Calculated properties

Calculations on 1T-HfS2 (P-3m1) with MACE-MPA-0+D3(BJ) (machine-learned potential) yield a lowest optical phonon at the zone centre (negative if imaginary) of 174.2 cm⁻¹.
With MACE-MPA-0 (machine-learned potential), we obtain for Li2 Nb1 Se6 Ta1 (R3) a lowest optical phonon at the zone centre (negative if imaginary) of 18.64 cm⁻¹.
With PET-OMAD-S (machine-learned potential), we obtain for a sheet of PbF2 a lowest optical phonon at the zone centre (negative if imaginary) of 97.89 cm⁻¹.
With DFT-PBE, we obtain for Na3BrI2 (P-3m1) (+3% biaxial strain in the (0001) plane, other dimensions held) a lowest optical phonon at the zone centre (negative if imaginary) of 36.31 cm⁻¹ and a mean electronic relative permittivity of 3.108.